Computed values

HfNbTa6Si8 [No. 38]; DFT-PBE; mean distance from Hf to its 12 nearest neighbours 2.894 Å